Simulation summary

Compound  Symmetry  Case  Method  Remark  Average Poisson strain [%]
Al₂AsSb  P3m1, #156  -1% [11̄00] uniaxial strain  LDA  -  0.255
ZrCl3  P63/mcm  +0.75% uniaxial strain along [1-100]  PBE+D3(BJ)  -  -0.106
Si₆Ge₅Sn  P3m1, #156  -1% [0001] uniaxial strain  PBEsol  -  0.198
Hf5GaSn3  P63/mcm  -1.5% uniaxial strain along [1-100]  PBEsol  -  0.371
TiTa4NbC6  P3m1  +2.4% uniaxial strain along [0001]  PBEsol  -  -0.602
In₃PAs₂  P3m1, #156  +1% [0001] uniaxial strain  PBE  -  -0.216
GaBP₂  R3m, #160  -1% [0001] uniaxial strain  PBEsol  -  0.193
AlInTe₂  R3̄m, #166  -1.2% [112̄0] uniaxial strain  PBE  -  0.436
Ga₃InO₆  R3, #146  +0.75% [0001] uniaxial strain  PBEsol  -  -0.176
MnCdTe₂  P3̄m1, #164  -2% [0001] uniaxial strain  LDA  -  0.846
rutile SnO2  P42/mnm  +1.5% uniaxial strain along [001]  PBEsol  -  -0.545
R-phase FeBiO₃  -  +0.5% [112̄0] uniaxial strain  PBE  not the ground state  -0.176